DFT results

With optB88-vdW//rev-vdW-DF2, we obtain for the reaction Ir(MeCp)(chd)* + O* → Ir(MeCp)* + cyclo[CH(O)CHCH2CH2CHCH]* on Ir(100) (chd: 1,3-cyclohexadiene) (remark: the same calculation in rev-vdW-DF2 missed its lab check; an adsorbate's ring lies on the surface, and has nearly left its metal; the path may rise further; the barrier may be far too high, as the path may not begin at the reactant's lowest pose; only an estimate, as no saddle converged) an E<sub>a</sub> relative to separately adsorbed reactants of 1.36 eV.
With PBEsol on r2SCAN geometries, we obtain for cobalt diffusion via vacancies in RhSi [Pnma, orthorhombic] (on Rh's site, paired with a vacancy of Rh, axes b < a < c) (remark: not checked against measurements) a vacancy–solute binding energy, positive for attraction of 0.11 eV.
With RPBE//r2SCAN+rVV10, we obtain for the ligand transfer F* + AlCl(CH3)2 → CH3* + AlFCl(CH3), which hands CH3 to a top Sc atom (originally bonded to 5 F; already with 2 CH3 in place of as many F) on ScF3(100) at its fivefold site (1.62 nm² cell) (remark: not checked against measurements; other bonds change too) an E(adsorbed products) − E(separated reactants) of 0.90 eV.
Calculations on Mg replacing Si at the (131) twin boundary of C54-type TiSi<sub>2</sub> (1.37 solute atoms per nm², with a the shortest axis and c the longest) with LAK + Landauer transport (remark: the same calculation in r2SCAN missed its lab check on pure metals' clean boundaries; may not be converged) yield an excess specific resistance relative to the clean boundary of -0.23 fΩ m², a resistance–area product (RA) of 1.67 fΩ m², an average probability of electron reflection of 51.3 % and a G/A (Landauer) of 0.3062 ×10¹⁵ S/m².
Calculations on the phosphorus–nitrogen complex (P<sub>N</sub>–N<sub>i</sub>) in GaN (charge +1, C1 symmetry) with HSE06 at r2SCAN's lattice yield a mean P–N distance (defect P to 2 N neighbours) of 1.758 angstrom and a mean N–Ga distance (defect N to 3 Ga neighbours) of 1.906 angstrom.
With r2SCAN+rVV10, we obtain for SiF4 adsorbed on bare Cu(100) (coverage 0.99 per nm², intact) a net Bader charge of the adsorbate of -0.07 e and an adsorbate-induced work function change of -0.12 eV.
With LAK on r2SCAN geometries, we obtain for an O atom (neighbours Ga at 1.92 Å (which has 4 O), In at 2.14 Å (4 O), In at 2.17 Å (6 O); 1.97 Å from the defect) at an O vacancy with one H 3.7 Å away (charge 0; as H on metal; the missing O was bonded to 1 In and 2 Ga; the metals nearest to the vacant site are In at 1.7 Å, Ga at 1.8 Å, In at 2.7 Å, Ga at 2.8 Å and Ga at 3.2 Å) in amorphous In-Ga-Zn oxide (In:Ga:Zn = 1:2:1) (remark: not checked against measurements; a learned potential made the glass; it may ionize in a larger cell; this form is never the stable one in HSE06) a ¹⁷O isotropic hyperfine coupling constant of -71.0 MHz, a ¹⁷O hyperfine tensor eigenvalue closest to zero of -56.0 MHz, a principal value of A(¹⁷O) with the second-largest magnitude of -56.0 MHz and a ¹⁷O hyperfine principal value (largest in magnitude) of -100 MHz.
With r2SCAN+rVV10, we obtain for Ru/Au(100), single adatom at a close-packed step (remark: this method missed its lab check on metal adatoms; probably depends on the cell's size; one such structure, met by chance) an adsorption energy vs. the gas-phase atom in the incorporated or restructured geometry of -4.645 eV.